Calculated properties

Formula; Symmetry; Method; Result
sodium thallium titanium fluoride (NaTl2TiF6); I4/mmm; r²SCAN+U; "nearest neighbours (Ti–F) 1.93 Å; nearest neighbours (Na–F) 2.26 Å; nearest neighbours (Tl–F) 3.00 Å"
intermetallic YAuAl; P-62m; r2SCAN; "nearest neighbours (Au–Al) 2.68 Å; nearest neighbours (Y–Au) 3.00 Å"
Sc4Bi2SbAs; P2/m; r²SCAN+rVV10; "nearest neighbours (Sc–As) 2.79 Å; nearest neighbours (Sc–Sb) 2.89 Å; nearest neighbours (Sc–Bi) 2.94 Å"
Zn2In2Ga; P4/mbm; r2SCAN; "nearest neighbours (Zn–Zn) 2.55 Å; nearest neighbours (Zn–Ga) 2.70 Å; nearest neighbours (Zn–In) 2.86 Å"
intermetallic Mg13Pt2; P-1; r2SCAN; nearest neighbours (Mg–Pt) 2.60 Å
intermetallic SrZnGa; Imm2; r2SCAN; "nearest neighbours (Zn–Ga) 2.67 Å; nearest neighbours (Sr–Ga) 3.19 Å; nearest neighbours (Sr–Zn) 3.23 Å"
CuNiSeS; R3m; r2SCAN; "nearest neighbours (Ni–S) 2.16 Å; nearest neighbours (Cu–S) 2.24 Å; nearest neighbours (Ni–Se) 2.32 Å"
cesium cerium gold telluride (CsCeAuTe3); Cmcm; r²SCAN+rVV10; "nearest neighbours (Au–Te) 2.74 Å; nearest neighbours (Ce–Te) 3.06 Å; nearest neighbours (Cs–Te) 3.79 Å"
BaSrOSe; Pca21; r²SCAN+rVV10; "nearest neighbours (Sr–O) 2.37 Å; nearest neighbours (Ba–O) 2.60 Å; nearest neighbours (Sr–Se) 3.00 Å"
sodium tetrafluoroferrate (NaFeF4); P21/c; r²SCAN+U; "nearest neighbours (Fe–F) 1.87 Å; nearest neighbours (Na–F) 2.22 Å"
intermetallic Mn2NiIr; I-4m2; r2SCAN; "nearest neighbours (Mn–Ir) 2.61 Å; nearest neighbours (Mn–Ni) 2.61 Å"
MoC4O4F6; P-1; r²SCAN+U+rVV10; "nearest neighbours (C–O) 1.24 Å; nearest neighbours (C–F) 1.32 Å; nearest neighbours (Mo–O) 2.14 Å"
intermetallic Sc4IrZn3; P4/mmm; r2SCAN; "nearest neighbours (Sc–Ir) 2.80 Å; nearest neighbours (Sc–Zn) 2.86 Å"
Cs3AlGe2O7; C2/c; r2SCAN; "nearest neighbours (Ge–O) 1.71 Å; nearest neighbours (Al–O) 1.75 Å; nearest neighbours (Cs–O) 2.92 Å"
Ca3Ir2Zn3; Pnma; r2SCAN; "nearest neighbours (Ir–Zn) 2.48 Å; nearest neighbours (Ca–Zn) 2.91 Å; nearest neighbours (Ca–Ir) 2.98 Å"
intermetallic Hf2FeNi; P4/mmm; r2SCAN; "nearest neighbours (Hf–Fe) 2.72 Å; nearest neighbours (Hf–Ni) 2.75 Å"
vanadium sesquioxide (V2O3); P1; r²SCAN+U; nearest neighbours (V–O) 1.90 Å
intermetallic Sc5Ni4Al; P4/mmm; r2SCAN; "nearest neighbours (Sc–Ni) 2.70 Å; nearest neighbours (Sc–Al) 2.95 Å"
yttrium tungsten nitride (YWN3); R3c; r2SCAN; "nearest neighbours (W–N) 1.87 Å; nearest neighbours (Y–N) 2.35 Å"
sodium copper tin fluoride (NaCu2SnF8); Cmmm; r²SCAN+U; "nearest neighbours (Sn–F) 1.96 Å; nearest neighbours (Cu–F) 1.98 Å; nearest neighbours (Na–F) 2.13 Å"
FePd14Zn; Amm2; r2SCAN; "nearest neighbours (Fe–Pd) 2.64 Å; nearest neighbours (Pd–Zn) 2.64 Å; nearest neighbours (Pd–Pd) 2.70 Å"
intermetallic Mg5Rh2ZnIn2; P4/mbm; r2SCAN; "nearest neighbours (Mg–Rh) 2.63 Å; nearest neighbours (Rh–In) 2.82 Å; nearest neighbours (Mg–Zn) 2.94 Å"
intermetallic Nb5Mo4Au; P4/mmm; r2SCAN; "nearest neighbours (Nb–Mo) 2.73 Å; nearest neighbours (Nb–Au) 2.88 Å"
intermetallic MgHf2In5; Pbam; r2SCAN; "nearest neighbours (Mg–In) 3.03 Å; nearest neighbours (Hf–In) 3.08 Å"